DFT results

Y3AuAl3Ge2 (P31m) / PBEsol / density of states within about 0.4 eV of the Fermi energy: 0.450 states/eV per atom
In3N2P (Cmc21) / PBEsol / density of states within about 0.4 eV of the Fermi energy: 0.062 states/eV per atom
Hf3Ge2 (P4/mbm), cobalt dopant on a hafnium site (6-fold site), 16.7% Co / WC / density of states within about 0.4 eV of the Fermi energy: 0.636 states/eV per atom
Rh2Zn4GeSi (P-6m2), gold dopant on a rhodium site (next to 3 Ge and 8 Zn), 1 in 8 / r2SCAN / density of states within about 0.4 eV of the Fermi energy: 0.167 states/eV per atom